DFT results

Task: estimate the r2SCAN+rVV10 result for Y₂GeN₂ in P4/nmm.
Answer: spin polarization of the current (negative for minority spin) 0.0 %, Fermi speed 9.88 10⁵ m/s, smallest principal value of the plasma frequency tensor 3.26 eV, ρ × λ 15.0 10⁻¹⁶ Ω m², ρλ along the best axis 11.6 10⁻¹⁶ Ω m² and ρλ along the worst axis 36.7 10⁻¹⁶ Ω m²

Task: estimate the r2SCAN+rVV10 result for TaPtTe₅ in Cmcm.
Answer: spin polarization of the current (negative for minority spin) 0.0 %, root-mean-square band velocity at EF 7.28 10⁵ m/s, smallest principal value of the plasma frequency tensor 0.92 eV, ρ × λ 39.8 10⁻¹⁶ Ω m², ρλ along the best axis 23.1 10⁻¹⁶ Ω m² and ρλ along the worst axis 296.6 10⁻¹⁶ Ω m²

Q: What does r2SCAN give for YRuP in Pnma?
A: The spin polarization of the current (negative for minority spin) is 0.0 %.

Q: What does r2SCAN give for MoRh2B2 in P31?
A: The spin polarization of the current (negative for minority spin) is 0.0 %, the smallest principal value of the plasma frequency tensor is 1.56 eV, the maximum plasma frequency over all directions is 1.59 eV, the ρ × λ is 30.7 10⁻¹⁶ Ω m², the ρλ along the best axis is 30.7 10⁻¹⁶ Ω m² and the ρλ along the worst axis is 30.8 10⁻¹⁶ Ω m².

Q: What does r2SCAN give for YNi₃Ge₂ in P6/mmm?
A: The spin polarization of the current (negative for minority spin) is 0.0 %, the smallest principal value of the plasma frequency tensor is 3.72 eV, the maximum plasma frequency over all directions is 5.96 eV, the ρ × λ is 11.7 10⁻¹⁶ Ω m², the resistivity scaling figure of merit ρλ (best axis) is 8.5 10⁻¹⁶ Ω m² and the ρλ along the worst axis is 14.4 10⁻¹⁶ Ω m².

Q: What does r2SCAN give for NbRh₂B₂ in P3₁?
A: The spin polarization of the current (negative for minority spin) is 0.0 %, the smallest principal value of the plasma frequency tensor is 1.77 eV, the maximum plasma frequency over all directions is 1.83 eV, the ρ × λ is 29.2 10⁻¹⁶ Ω m², the ρλ along the best axis is 28.6 10⁻¹⁶ Ω m² and the ρλ along the worst axis is 30.5 10⁻¹⁶ Ω m².

Q: What does r2SCAN give for LuNiIrB₂ in I-4m2?
A: The spin polarization of the current (negative for minority spin) is 0.0 %, the smallest principal value of the plasma frequency tensor is 4.90 eV, the maximum plasma frequency over all directions is 6.52 eV, the ρ × λ is 11.2 10⁻¹⁶ Ω m², the ρλ along the best axis is 7.9 10⁻¹⁶ Ω m² and the ρλ along the worst axis is 14.2 10⁻¹⁶ Ω m².

Q: What does r2SCAN+rVV10 give for Sr₃Ni₇Si₄ in P6₃/mmc?
A: The spin polarization of the current (negative for minority spin) is 0.0 %, the root-mean-square band velocity at EF is 5.79 10⁵ m/s, the smallest principal value of the plasma frequency tensor is 0.38 eV, the ρ × λ is 11.9 10⁻¹⁶ Ω m², the ρλ along the best axis is 7.9 10⁻¹⁶ Ω m² and the maximum plasma frequency over all directions is 6.25 eV.

Task: estimate the r2SCAN result for cubic perovskite KBiO₃.
Answer: spin polarization of the current (negative for minority spin) 0.0 %, smallest principal value of the plasma frequency tensor 2.52 eV, maximum plasma frequency over all directions 2.52 eV, ρ × λ 34.7 10⁻¹⁶ Ω m², ρλ along the best axis 34.7 10⁻¹⁶ Ω m² and ρλ along the worst axis 34.7 10⁻¹⁶ Ω m²

Q: What does r2SCAN give for La₂C₂I in P-1?
A: The spin polarization of the current (negative for minority spin) is 0.0 %, the smallest principal value of the plasma frequency tensor is 0.31 eV, the maximum plasma frequency over all directions is 4.43 eV, the ρ × λ is 25.5 10⁻¹⁶ Ω m², the ρλ along the best axis is 14.2 10⁻¹⁶ Ω m² and the root-mean-square band velocity at EF is 4.82 10⁵ m/s.

Q: What does r2SCAN+rVV10 give for CaPdN in P4/mmm?
A: The spin polarization of the current (negative for minority spin) is 0.0 %, the root-mean-square band velocity at EF is 5.25 10⁵ m/s, the smallest principal value of the plasma frequency tensor is 1.93 eV, the ρ × λ is 11.5 10⁻¹⁶ Ω m², the ρλ along the best axis is 4.3 10⁻¹⁶ Ω m² and the ρλ along the worst axis is 66.7 10⁻¹⁶ Ω m².

Task: estimate the r2SCAN result for BaAg₂Sb₂ in P4/nmm.
Answer: spin polarization of the current (negative for minority spin) 0.0 %, smallest principal value of the plasma frequency tensor 1.98 eV, maximum plasma frequency over all directions 4.87 eV, ρ × λ 22.7 10⁻¹⁶ Ω m², ρλ along the best axis 16.9 10⁻¹⁶ Ω m² and ρλ along the worst axis 73.3 10⁻¹⁶ Ω m²